rhombohedral Al6Cu (R-3) by GGA-PBE => mean density of states in a window of roughly ±0.2 eV centred on EF 0.371 states/eV per atom
4H-Ag, P = 2.5 GPa by SCC-DFTB (tight binding) => mean density of states in a window of roughly ±0.2 eV centred on EF 0.340 states/eV per atom, Fermi velocity averaged over the Fermi surface 11.37 10⁵ m/s